DFT results

RPBE//r2SCAN+rVV10 run on clean Si(001)-(2×1) apart from the reaction site, reaction CH3* + H* → CH4(g) (recombinative desorption) at neighbouring atoms of two dimers in one row (Ge-CH3 and Ge-H), cell cross-section 2.36 nm² parallel to the surface (remark: not checked against measurements; the reference surface relaxed to a lower form) finished: reaction energy including product desorption = 0.04 eV, ΔE_rxn (adsorbed products, before desorption) = 0.12 eV, desorption energy E_des (gaseous product) = -0.08 eV
DFT-r2SCAN run on amorphous In-Zn-O with In:Zn = 5:1, O atom (bonded to 3 In; 3.55 Å from the defect) at an O vacancy holding two H (charge +2; as one H on metal and a hydroxyl; the missing O was bonded to 4 In and 1 Zn; nearest metals Zn at 2.0 Å, In at 2.3 Å, In at 2.6 Å, In at 2.7 Å and In at 2.8 Å) (remark: such values missed their lab check; a learned potential made the glass) finished: ¹⁷O quadrupole coupling constant (C_Q) = 5.69 MHz, EFG tensor asymmetry = 0.55
DFT-HSE06 run on 4H-SiC, H-Al pair (H_{i}–Al_{Si}), 4H polytype, charge -1, spin 1/2, on the quasi-cubic site of Si, about Cs symmetry, nucleus: C with 3 Si at 1.85 to 1.87 Å, 1 Al at 1.99 Å and 1 H at 2.06 Å, 2.06 Å from the atom with the most spin, mean of 2 alike (remark: this charge is never the stable one) finished: smallest-magnitude principal value of the ¹³C hyperfine tensor = 30.7 MHz, A(¹³C) principal value (second largest in magnitude) = 30.8 MHz, largest-magnitude principal value of the ¹³C hyperfine tensor = 46.6 MHz, core spin-polarisation contribution to the ¹³C Fermi contact term = -4.43 MHz
DFT (LDA) run on TiO2:Zn,F (rutile, 1 Zn_Ti + 2 F_O in 8 f.u.), lowest-energy configuration found, zero stress, space group C2/m, axes of the ideal rutile cell with a ≤ b (remark: not checked against measurements) finished: unit cell parameter a = 4.574 Å, lattice parameter b = 4.574 Å, c-axis length = 2.935 Å, cell volume per formula unit = 30.69 Å3, greatest deviation of any interaxial angle from 90° = 1.4 deg
r2SCAN molecular dynamics run on clean monoclinic HfO2(-111) surface, one impact of a neutral 5 eV Cl atom, incident along the normal, aimed at a point 0.1 Å from the highest Hf atom, on a line that passes 1.69 Å from O at the top and 0.10 Å from Hf 0.9 Å below the top, slab at 0 K, depths below the host's highest atom, negative above it (remark: one trajectory, not a mean) finished: ΔE_pot(t = 1.3 fs) = -0.09 eV, ΔE_pot(t = 13.2 fs) = -0.23 eV, ΔE_pot(t = 24.9 fs) = -0.59 eV, ΔE_pot(t = 36.2 fs) = -0.96 eV, ΔE_pot(t = 51 fs) = 3.76 eV, ΔE_pot(t = 53.2 fs) = 3.99 eV
DFT-HSE06 run on InGaZnO4 in P2/m, interstitial O, Ga and Zn ordered in rows, charge +1, spin 1/2, about Cs symmetry, nucleus: Ga with 5 O at 1.87 to 2.04 Å, 2.04 Å from the atom with the most spin (remark: the state is in doubt; the isotropic part lacks core polarization) finished: ⁶⁹Ga principal hyperfine coupling constant (smallest in magnitude) = -12.0 MHz, middle principal value of A(⁶⁹Ga) by magnitude = -12.3 MHz, ⁶⁹Ga principal hyperfine coupling constant (largest in magnitude) = -12.8 MHz
RPBE run on Σ35 (513)[11-2] symmetric tilt grain boundary in CsCl-type IrAl (remark: not checked against measurements) finished: grain boundary energy = 1.357 J/m^2
B2GP-PLYP-D3(BJ)//ωB97X-D3(BJ) run on gaseous RuOBr, name: bromooxoruthenium (remark: not checked against measurements; a ground state's spin is unsure; lacks the spin-orbit correction) finished: first vertical ionization energy = 9.18 eV